First-principles data

Compound, Symmetry, Case, Theory, Remark, DSS [MHz], Magnitude of the zero-field splitting parameter E (spin-spin contribution only) [MHz]
low quartz (SiO2), -, "interstitial O complexed with interstitial O, charge 0, spin 1, about C1 symmetry", PBEsol on HSE06 geometries, such values missed their lab check; not corrected for spin contamination; values under 150 MHz may be the supercell's, 50273, 54
zincblende SiC, -, "vacant Si site, 3C polytype, charge -1, spin 3/2, about Td symmetry", DD-PBE0 on HSE06 geometries, such values missed their lab check; not corrected for spin contamination; values under 150 MHz may be the supercell's, 0.00, 0.00
C, "Fd-3m, no. 227", "monovacancy, charge -1, spin 3/2, about Td symmetry", HSE, such values missed their lab check; not corrected for spin contamination; values under 150 MHz may be the supercell's, 0.00, 0.00